Task: estimate the DFT-r2SCAN result for Ga₂InAs₂Sb (100) [No. 119] (4.2 Å thick film).
Answer: electron affinity 3.98 eV

Q: What does HSE12 give for RhMo₂V₃ (110) [No. 123] (8.6 Å thick film) (remark: doubtful: it includes the strain energy of another functional's geometry)?
A: The surface energy is 2.96 J/m².

Task: estimate the MACE-MPA-0 (machine-learned potential) result for SrBa₃Se₃Te [No. 47].
Answer: formation energy -1.97 eV per atom

Task: estimate the DFT-r2SCAN result for K₅H₃F₂ (010) [No. 12] (7.7 Å thick film).
Answer: distance between the film's outermost nuclei 5.872 Å and shortest distance between two atoms 2.546 Å

Task: estimate the DFT-HSE06 result for Ca₈Sr₄Ba (110) [No. 12] (5.2 Å thick film).
Answer: density of states within about 0.2 eV of the Fermi level 1.075 states/eV per atom

Task: estimate the DFT-HSE06 result for a tin atom occupying an arsenic lattice site (site 1 of 3) in In₆NP₂As₃ [No. 1] (1 of 12 replaced).
Answer: theoretical widest gap near the Fermi level 0.208 eV and theoretical gap between filled and empty levels 0.000 eV

Q: What does DFT-r2SCAN give for K₂N₂F (010) [No. 12] (5.7 Å thick film)?
A: The mean distance to the nearest neighbour is 2.021 Å, the distance between the film's outermost nuclei is 4.072 Å and the shortest distance between two atoms is 1.148 Å.

Task: estimate the DFT-HSE06 result for ZrPdAs₂ (100) [No. 129] (5.8 Å thick film) (remark: doubtful: it includes the strain energy of another functional's geometry).
Answer: surface energy 1.36 J/m²

Task: estimate the DFT-r2SCAN result for VTaB₃ [No. 63].
Answer: density of states within about 0.2 eV of the Fermi level 0.319 states/eV per atom

Task: estimate the SOGGA result for Cu substituting for Fe in FeAlGe [P42/mmc] (1 in 8).
Answer: density of states within about 0.4 eV of the Fermi level 0.600 states/eV per atom

Task: estimate the LC-ωPBE result for Ga₃InAsSb₃ [No. 6] (remark: doubtful).
Answer: theoretical widest gap near the Fermi level 3.756 eV and theoretical gap between filled and empty levels 3.756 eV

Task: estimate the DFT-HSE06 result for a neutral tellurium self-interstitial in ZnHg₂CdTe₄ [No. 115] (supercell of 32 atoms).
Answer: theoretical widest gap near the Fermi level 0.804 eV and theoretical gap between filled and empty levels 0.804 eV